First-principles data

Formula & Space group & Theory & Remark & top zone-centre optical mode [1/cm] \\
\hline
Zr4PtCu & I422 & PET-MAD-S 1.6 (machine-learned potential) & without LO-TO splitting & 207 \\
Zr2TiRuN4 & P21/m & PBEsol & without LO-TO splitting & 638 \\
In2Ga3P2Sb3 & Cm & PET-OMat-S+D3(BJ) (machine-learned potential) & without LO-TO splitting & 343 \\
AuB₂Zr₂ & Cmmm, no. 65 & PBEsol & without LO-TO splitting & 918 \\
Fe₄Mn₃ & I4mm, no. 107 & MEAM (force field) & without LO-TO splitting & 223 \\
Ga₂Ir₂La & P4/nmm, no. 129 & PET-OMAD-S (machine-learned potential) & without LO-TO splitting & 234 \\
Al₂GeO₅ & Cmcm, no. 63 & rigid-ion Morse (force field) & doubtful: it relaxed to a cell whose proportions differ from the given one's by over 8%; without LO-TO splitting & 968 \\
Cd₄HgSe₅ & I4̄m2, no. 119 & PET-OMat-S (machine-learned potential) & without LO-TO splitting & 182 \\
SSe₂Te₂Zn₅ & I4̄m2, no. 119 & PET-OMAD-S (machine-learned potential) & without LO-TO splitting & 275 \\
Cu₂Ti₃ & I4/mmm, no. 139 & EAM (force field) & without LO-TO splitting & 285 \\
K₂NaNbO₄ & I4̄, no. 82 & PBEsol & without LO-TO splitting & 804 \\
Ga₄IrRh₂Sr & R3̄m, no. 166 & PET-MAD-S 1.6 (machine-learned potential) & without LO-TO splitting & 219 \\
GaHf₂N & P6₃/mmc, no. 194 & PBEsol & without LO-TO splitting & 549 \\
Rh3Ga & Pmmn & PET-OMat-S (machine-learned potential) & without LO-TO splitting & 231 \\
As₂BaCa & P6̄m2, no. 187 & PBEsol & without LO-TO splitting & 224 \\
AlScTiZr & P4/nmm, no. 129 & MACE-MPA-0 (machine-learned potential) & without LO-TO splitting & 236 \\
BiPTi₂ & P6₃/mmc, no. 194 & PBEsol & without LO-TO splitting & 422 \\
Pd₈SbTe₂ & C2/m, no. 12 & PET-OMat-S (machine-learned potential) & without LO-TO splitting & 181 \\
PbSbO2I & Cmcm & MACE-MPA-0 (machine-learned potential) & without LO-TO splitting & 516 \\
V2CoNi2Si4 & I4mm & PBEsol & without LO-TO splitting & 385 \\
As₃Pd₂Sr₃ & Cmcm, no. 63 & PBEsol & without LO-TO splitting & 239 \\
RuCoGaGe & F-43m & SevenNet-0 (machine-learned potential) & without LO-TO splitting & 175 \\
BaKSb & P6₃/mmc, no. 194 & PET-OMAD-S (machine-learned potential) & without LO-TO splitting & 131 \\
GaIn₈Sn₆ & R3̄, no. 148 & PBEsol & without LO-TO splitting & 132 \\